Computed values

ZnGaFe4 in P-1
functional: r2SCAN
net magnetic moment μ: 1.6 μB/atom

Hf2S in P63/mmc, +1.2% biaxial strain in the (10-10) plane
functional: r2SCAN
strain energy: 4.646 meV per atom
mean biaxial stress (tension positive): 3.077 GPa